{"formula": "iron(II) oxide", "sg": "C2/c", "xc": "HSE06", "theoretical minimum direct energy gap [eV]": 2.68, "crystallographic density Dx [g/cm3]": 5.82, "formation energy with respect to competing phases [meV per atom]": 7, "expt.": "FeO (cubic, Fm-3m): density 5700 kg/m³ (298 K)"}
{"formula": "Sn4Au4Zr3", "sg": "P-43m", "xc": "HSE06", "theoretical minimum direct energy gap [eV]": 0.97, "theoretical energy gap including spin-orbit interaction [eV]": 0.65}
{"formula": "BiY3O6", "sg": "R-3", "xc": "HSEsol", "theoretical minimum direct energy gap [eV]": 3.76, "theoretical energy gap including spin-orbit interaction [eV]": 3.33, "crystallographic density Dx [g/cm3]": 6.28, "formation energy with respect to competing phases [meV per atom]": 96}
{"formula": "Ga2Na2SiSe6", "sg": "I4/mcm", "xc": "HSE06", "theoretical minimum direct energy gap [eV]": 2.64}